Calculated properties

| formula | space group | system | theory | remark | calculated band gap [eV] | lab value |
|---|---|---|---|---|---|---|
| Zr2PtZn | P4mm | (110) surface, 4.7 Å film | DFT (PBE) | - | 0.00 | - |
| CdZnTeSe | R3m | - | HSE03 | - | 1.51 | - |
| InSb3Se4TeS | - | isolated sheet | DFT (PBEsol) | - | 0.46 | - |
| B2NP | R3m | (11-20) surface, 8.7 Å film | HSE06@PBE | - | 1.19 | - |
| NaLiO8Cl2 | Amm2 | - | HSE06@PBE | - | 7.49 | - |
| W2S3Te | Pmn21 | isolated sheet, N = 3 layers | r2SCAN+D3(BJ) | - | 0.00 | - |
| (11-20)-oriented CdS surface | P63/mmc | d_slab = 7.6 Å | HSEsol | - | 2.53 | bulk CdS (wurtzite, zincblende): band gap = 2.42 eV (300 K, direct) |
| CdMg2ZnSe4 | P-42m | - | PBEsol+D3(BJ) | - | 1.43 | - |
| Y2ScInAl8N12 | Cm | - | hybrid DFT (HSE06) | - | 4.04 | - |
| rutile SnO2 | P42/mnm | (001) surface, 8.0 Å film | HSEsol | - | 2.15 | SnO2 (P42/mnm): band gap = 3.7 eV (n-type) |
| V2Cl2FBr3 | - | isolated sheet | rVV10 | - | 0.00 | - |
| Zn2GeS4 | I-42m | - | HSE06@PBE | - | 3.52 | - |
| LiTiO2 | I41/amd | (100) surface, 4.1 Å film | DFT (PBEsol) | - | 0.00 | - |
| (11-20)-oriented MnVN2 surface | R-3m | d_slab = 7.2 Å | DFT (PBE) | - | 0.00 | - |
| Y4HfZrO10 | Amm2 | - | DFT (r2SCAN) | - | 4.77 | - |
| Si3GeSn2 | Imm2 | - | hybrid DFT (HSE06) | - | 0.71 | - |
| CdHgS2 | P3m1 | - | r2SCAN+rVV10 | - | 0.57 | - |
| (010)-oriented Pb6S5Se surface | C2/m | d_slab = 12.6 Å | HSE06@PBE | - | 1.44 | - |
| Hf3S5Te | R3 | isolated sheet, 1-layer-thick film | HSE06@PBE | - | 1.64 | - |
| (110)-oriented FeNiS4 surface | P2/m | d_slab = 8.1 Å | optB88-vdW | doubtful | 0.00 | - |
| Na4Mg2Se3S | Fmm2 | - | PBE0 | - | 4.08 | - |
| SrCaCu2Sb2 | P-3m1 | (11-20) surface, 9.0 Å film | DFT (PBEsol) | - | 0.39 | - |
| (110)-oriented cubic CdSe surface | F-43m | d_slab = 8.6 Å | DFT (PBEsol) | - | 1.35 | bulk CdSe (zincblende, F-43m): band gap = 1.7 eV (300 K) |
| (100)-oriented ZrO2 surface | P42/nmc | d_slab = 5.4 Å | hybrid DFT (HSE06) | - | 4.10 | bulk ZrO2 (tetragonal, P42/nmc): band gap = 5.8 eV |